Computed values

compound	system	method	remark	quadrupole interaction constant C_Q of the ⁷¹Ga nucleus [MHz]
a-InGaZnO4	Ga atom (bonded to 4 O; 3.12 Å from the defect) at an O vacancy holding two H (charge 0; as two H on metals; the missing O was bonded to 3 In and 1 Zn; nearest metals Zn at 1.9 Å, In at 2.2 Å, In at 2.2 Å, In at 2.3 Å and Zn at 3.0 Å)	LAK on r2SCAN geometries	such values missed their lab check; a learned potential made the glass	9.2